Re on Ga's site in InGaZnO4 [P2/m] (Ga and Zn ordered in rows, charge +3, spin 1/2, about Cs symmetry, nucleus: In with 6 O at 2.11 to 2.36 Å, 3.72 Å from the atom with the most spin, mean of 2 alike) was studied in DD-PBE0 on HSE06 geometries (remark: the sign means little, as η is near 1), where its NQCC of ¹¹⁵In equals 188 MHz. A surface O atom (bonded to Si, and to Hf of the adsorbate; 0.4 Å below the adsorbate-free surface's top heavy atom) beside the adsorbed product of the step O-Hf(NEt2)3* → O-Hf(NEt2)(NEtCHMe)* + HNEt2 (earlier: Hf(NEt2)4 binds at O-H and loses NEt2 as HNEt2) on α-cristobalite SiO2(101) with 4.9 Q³ silanols/nm² (0.61 nm⁻² coverage) was studied in r2SCAN on r2SCAN+rVV10 geometries (remark: the product may have lower forms), where its ground-state q_Bader(O) equals -1.50 e and its Bader charge on O in the core-hole state, including the charge of the hole equals -0.85 e.